Computed values

magnesium-doped InAlP2 (P-4m2) with [Mg_Al] = 1.4×10²¹ cm⁻³ (12.5% of that sublattice), ordered alloy, periodic dopants in charge state q = 0, undoped lattice parameters from r2SCAN, w/o SOC
functional: LAK on r2SCAN geometries
remark: not checked against measurements
energy of the conduction-band valley on the Γ→Z line at 0.21 of its length relative to the CB minimum, undoped host: 0.137 eV
doping-induced change in the energy of the electron valley at 0.21 along the Γ→Z line above the conduction band edge: 0.018 eV
energy of the R conduction valley above the CBM, undoped host: 0.324 eV
change in the R-point conduction valley energy measured from the band edge due to doping: -0.033 eV